Within HSE06-D3(BJ)//r2SCAN+rVV10, the reaction O-[C6H15Si]* + HfCl4 → O-HfCl3* + [C6H15Si]Cl at a full inhibitor layer of butyl(dimethylamino)dimethylsilane (bound by SiMe2(nBu)(NMe2) + H* → SiC6H15* + C2H7N; 2.5 per nm²) on amorphous HfO2 surface bearing 6.7 OH groups per nm² (lateral cell area: 1.19 nm²) (remark: not checked against measurements; one patch of a glass that a learned potential made) is found to have an energy of the transition state with respect to the separated reactants of 1.40 eV, an E_a from the adsorbed state of 2.04 eV, an energy of the adsorbed products relative to the separated reactants of -0.65 eV and a reaction energy between isolated reactants and isolated products of -0.28 eV. The reaction HfCl4 → HfCl3* + Cl* at a full inhibitor layer of butanethiol (bound by BuSH → C4H9S* + ½ H2; 5.0 per nm²), less one molecule per cell, on (2×1) oxygen-covered Mo(110) surface (½ ML in threefold sites) (lateral cell area: 1.82 nm²) was studied in rev-vdW-DF2//r2SCAN+rVV10 (remark: not checked against measurements; the inhibitors move aside, over an unknown barrier; the reference layer relaxed to a lower form; the top may be a constrained point on the way into the layer), where its energy of the transition state with respect to the separated reactants equals -0.18 eV.